r²SCAN run on HfReSi (P-62m) finished: number of 5d electrons per hafnium atom in filled states = 3.2, hafnium 5d band centre (filled states only, Fermi level at zero) = -2.81 eV, number of 5d electrons per rhenium atom in filled states = 6.2, rhenium 5d band centre (filled states only, Fermi level at zero) = -2.43 eV, number of 3p electrons per silicon atom in filled states = 2.9, silicon 3p band centre (filled states only, Fermi level at zero) = -3.85 eV
r²SCAN run on BaU2S5 (P21/c) finished: number of 5p electrons per barium atom in filled states = 6.0, normalized first moment of the occupied Ba 5p projected density of states about the VBM = -12.90 eV, number of 6d electrons per uranium atom in filled states = 2.3, number of 5f electrons per uranium atom in filled states = 2.9, normalized first moment of the occupied U 5f projected density of states about the VBM = -0.89 eV, number of 3p electrons per sulfur atom in filled states = 4.6
r²SCAN run on ScGe (Immm) finished: number of 3d electrons per scandium atom in filled states = 1.9, scandium 3d band centre (filled states only, Fermi level at zero) = -1.98 eV, number of 4s electrons per germanium atom in filled states = 1.4, germanium 4s band centre (filled states only, Fermi level at zero) = -8.72 eV, number of 4p electrons per germanium atom in filled states = 3.1, germanium 4p band centre (filled states only, Fermi level at zero) = -2.81 eV
r²SCAN run on Ti2Nb2GaC3 (P63/mmc) finished: number of 3d electrons per titanium atom in filled states = 2.8, titanium 3d band centre (filled states only, Fermi level at zero) = -2.43 eV, number of 4d electrons per niobium atom in filled states = 3.9, number of 4s electrons per gallium atom in filled states = 1.2, gallium 4s band centre (filled states only, Fermi level at zero) = -5.90 eV, number of 4p electrons per gallium atom in filled states = 2.3
r²SCAN run on Hf3Ni (Pm-3n) finished: number of 5d electrons per hafnium atom in filled states = 3.1, hafnium 5d band centre (filled states only, Fermi level at zero) = -1.56 eV, number of 3d electrons per nickel atom in filled states = 8.7, nickel 3d band centre (filled states only, Fermi level at zero) = -1.81 eV
r²SCAN run on Au3Sb (Pm-3m) finished: number of 5d electrons per gold atom in filled states = 9.7, gold 5d band centre (filled states only, Fermi level at zero) = -4.49 eV, number of 5s electrons per antimony atom in filled states = 1.9, antimony 5s band centre (filled states only, Fermi level at zero) = -9.36 eV, number of 5p electrons per antimony atom in filled states = 3.4, antimony 5p band centre (filled states only, Fermi level at zero) = -4.25 eV
r²SCAN run on LaRu2As2 (P4/nmm) finished: number of 5d electrons per lanthanum atom in filled states = 2.1, lanthanum 5d band centre (filled states only, Fermi level at zero) = -2.66 eV, number of 4f electrons per lanthanum atom in filled states = 0.2, lanthanum 4f band centre (filled states only, Fermi level at zero) = -1.70 eV, number of 4d electrons per ruthenium atom in filled states = 7.4, ruthenium 4d band centre (filled states only, Fermi level at zero) = -2.29 eV
r²SCAN+rVV10 run on FrSb (P212121) finished: number of 5s electrons per antimony atom in filled states = 1.8, normalized first moment of the occupied Sb 5s projected density of states about the VBM = -8.69 eV, number of 5p electrons per antimony atom in filled states = 3.8, normalized first moment of the occupied Sb 5p projected density of states about the VBM = -1.79 eV
r²SCAN run on W4Cr2Al3C3 (C2/c) finished: number of 5d electrons per tungsten atom in filled states = 4.9, tungsten 5d band centre (filled states only, Fermi level at zero) = -3.95 eV, number of 3d electrons per chromium atom in filled states = 5.1, chromium 3d band centre (filled states only, Fermi level at zero) = -2.48 eV, number of 3p electrons per aluminum atom in filled states = 2.2, aluminum 3p band centre (filled states only, Fermi level at zero) = -4.06 eV
r²SCAN+U run on Ba2VO4 (Pnma) finished: number of 5p electrons per barium atom in filled states = 5.9, normalized first moment of the occupied Ba 5p projected density of states about the VBM = -13.39 eV, number of 3d electrons per vanadium atom in filled states = 3.1, normalized first moment of the occupied V 3d projected density of states about the VBM = -4.44 eV, number of 2p electrons per oxygen atom in filled states = 5.0, normalized first moment of the occupied O 2p projected density of states about the VBM = -4.42 eV
r²SCAN run on La3PdSn3 (C2/m) finished: number of 5s electrons per tin atom in filled states = 1.3, tin 5s band centre (filled states only, Fermi level at zero) = -7.39 eV, number of 5p electrons per tin atom in filled states = 2.8, tin 5p band centre (filled states only, Fermi level at zero) = -2.12 eV
r²SCAN run on LaAgGa (P-6m2) finished: number of 5d electrons per lanthanum atom in filled states = 2.1, lanthanum 5d band centre (filled states only, Fermi level at zero) = -2.30 eV, number of 4f electrons per lanthanum atom in filled states = 0.2, lanthanum 4f band centre (filled states only, Fermi level at zero) = -1.47 eV, number of 4d electrons per silver atom in filled states = 9.7, silver 4d band centre (filled states only, Fermi level at zero) = -5.25 eV